Calculated properties

Ta3N5 (Cmcm, No. 63), Au substitutional on Ta, on the 8f site with 6 N neighbours at a mean 2.09 Å, with the pure elements as reservoirs; r2SCAN with HSE06 band edges (remark: not checked against measurements); formation energy with Fermi level in mid gap: 9.43 eV; most stable charge with Fermi level in mid gap: 0.00 e
galena (PbS) (Fm-3m, No. 225), interstitial As, with the pure elements as reservoirs; r2SCAN+rVV10 with HSE06 band edges (remark: a lower state may be missing; not checked against measurements); formation energy with Fermi level in mid gap: 2.79 eV; most stable charge with Fermi level in mid gap: 1 e
SnZn2O4 (P4122, No. 91), P substitutional on Sn, with the pure elements as reservoirs; r2SCAN with HSE06 band edges (remark: not checked against measurements); formation energy with Fermi level in mid gap: -0.85 eV; most stable charge with Fermi level in mid gap: 1 e
zinc-blende ZnS (F-43m, No. 216), As substitutional on Zn, with the pure elements as reservoirs; r2SCAN with HSE06 band edges (remark: not checked against measurements); formation energy with Fermi level in mid gap: 3.62 eV; most stable charge with Fermi level in mid gap: 1 e
HfZrO4 (Cmmm), Pt on Hf's site, with the pure elements as reservoirs; rev-vdW-DF2 with HSE06 band edges (remark: not checked against measurements); formation energy with Fermi level in mid gap: 9.42 eV; most stable charge with Fermi level in mid gap: 0.00 e
Ge4SeS3 (P-1), As on Se's site, an ordered alloy, with the pure elements as reservoirs; HSE06 hybrid DFT (remark: not checked against measurements); formation energy with Fermi level in mid gap: 0.93 eV; most stable charge with Fermi level in mid gap: -1 e; formation energy with Fermi level at valence band top (charge 0): 1.44 eV; formation energy with Fermi level at valence band top (charge -1): 1.75 eV
AlGaSb2 (P-4m2, No. 115), In substitutional on Al, an ordered alloy, with the pure elements as reservoirs; r2SCAN+rVV10 with HSE06 band edges (remark: not checked against measurements); formation energy with Fermi level in mid gap: 0.16 eV; most stable charge with Fermi level in mid gap: 0.00 e
CdTe, Ta substitutional on Cd, with the pure elements as reservoirs; rev-vdW-DF2 with HSE06 band edges (remark: not checked against measurements); formation energy with Fermi level in mid gap: 2.63 eV; most stable charge with Fermi level in mid gap: 1 e
hexagonal La2O3, Ga substitutional on La, with the pure elements as reservoirs; rev-vdW-DF2 with HSE06 band edges (remark: not checked against measurements); formation energy with Fermi level in mid gap: 4.69 eV; most stable charge with Fermi level in mid gap: 0.00 e
greenockite (CdS), interstitial Mn, with the pure elements as reservoirs; r2SCAN+rVV10 with HSE06 band edges (remark: a lower state may be missing; not checked against measurements); formation energy with Fermi level in mid gap: -0.02 eV; most stable charge with Fermi level in mid gap: 2 e
ceria (CeO2) (Fm-3m), K on Ce's site, with the pure elements as reservoirs; HSE06 hybrid DFT (remark: a hybrid suits this metal reservoir poorly; not checked against measurements); formation energy with Fermi level in mid gap: 10.94 eV; most stable charge with Fermi level in mid gap: -3 e; formation energy with Fermi level at valence band top (charge +1): 10.60 eV; formation energy with Fermi level at valence band top (charge -1): 13.39 eV; formation energy with Fermi level at valence band top (charge -3): 16.38 eV
ZnMgSe2 (P-4m2, No. 115), interstitial H, an ordered alloy, with the pure elements as reservoirs; HSE06 hybrid DFT (remark: a lower state may be missing; not checked against measurements); formation energy with Fermi level in mid gap: 1.17 eV; most stable charge with Fermi level in mid gap: 1 e; formation energy with Fermi level at valence band top (charge +1): -0.30 eV; formation energy with Fermi level at valence band top (charge -1): 3.40 eV
tellurantimony (Sb2Te3), interstitial Pd, with the pure elements as reservoirs; HSE06 hybrid DFT (remark: an unsure finite-size correction; a lower state may be missing; a hybrid suits this metal reservoir poorly; not checked against measurements); formation energy with Fermi level in mid gap: -0.12 eV; most stable charge with Fermi level in mid gap: 0.00 e; formation energy with Fermi level at valence band top (charge 0): -0.12 eV
GaP, Br substitutional on P, with the pure elements as reservoirs; HSE06 hybrid DFT (remark: not checked against measurements); formation energy with Fermi level in mid gap: 1.79 eV; most stable charge with Fermi level in mid gap: 2 e; formation energy with Fermi level at valence band top (charge +2): -0.47 eV; formation energy with Fermi level at valence band top (charge +1): 1.16 eV; formation energy with Fermi level at valence band top (charge 0): 3.13 eV
YAG (Al5Y3O12), Re substitutional on Y, with the pure elements as reservoirs; rev-vdW-DF2 with HSE06 band edges (remark: not checked against measurements); formation energy with Fermi level in mid gap: 8.83 eV; most stable charge with Fermi level in mid gap: 1 e
rhombohedral perovskite AlLaO3, In substitutional on La, with the pure elements as reservoirs; rev-vdW-DF2 with HSE06 band edges (remark: not checked against measurements); formation energy with Fermi level in mid gap: 6.58 eV; most stable charge with Fermi level in mid gap: 0.00 e